We ran r²SCAN+rVV10 on CsCu2Br3 in Cmcm and found that its nearest neighbours (Cu–Br) is 2.45 Å and its nearest neighbours (Cs–Br) is 3.61 Å. We ran r²SCAN+U+rVV10 on triclinic NH4FeBr3 in P1, triclinic and found that its nearest neighbours (N–H) is 1.02 Å, its nearest neighbours (H–Br) is 2.39 Å and its nearest neighbours (Fe–Br) is 2.56 Å.